Computed values

Compound & Symmetry & Case & Method & Share of the heat-carrying phonons' scattering that is by four-phonon collisions at 300 K by the Boltzmann equation in HSE06, with one element's mass changed [%] & Free path beyond which half of the heat is carried at 300 K by the Boltzmann equation in HSE06, with one element's mass changed [nm] & Lattice thermal conductivity along a at 300 K by the Boltzmann equation in HSE06, with one element's mass changed [W/(m K)] & Lattice thermal conductivity along b at 300 K by the Boltzmann equation in HSE06, with one element's mass changed [W/(m K)] & Lattice thermal conductivity along c at 300 K by the Boltzmann equation in HSE06, with one element's mass changed [W/(m K)] \\
\hline
ordered Mg$_{0.2}$Zn$_{0.8}$O & P3m1 & temperature: 300, mass of: Mg, mass: 65.4 & Boltzmann equation in the hybrid HSE06, with Mg's mass set to 65.4 & 9.4 & 151.6 & 46.70 & 46.70 & 34.82 \\